Computed values

## VHf₂C₃ in I4/mmm, no. 139, (110) face, 4.5 Å film
rev-vdW-DF2 results
remark: doubtful: it includes the strain energy of another functional's geometry
specific surface energy: 1.91 J/m2

## monoclinic wolframite-type WCuO₄ in P2/c, no. 13, (001) face, 7.5 Å film
HSE06 results
remark: not the ground state
E_vac − E_CBM: 6.11 eV